{"compound": "D022 Al3Nb", "space_group": "#139", "method": "LAK", "volume [Å³/atom]": 16.0}
{"compound": "rhombohedral Cl6LaNa3", "space_group": "#146", "method": "HSE06+BSE", "remark": "doubtful", "binding energy of the lowest direct exciton [eV]": 2.128, "energy of the lowest bright exciton [eV]": 4.886, "refractive index at 589 nm with excitons": 1.717}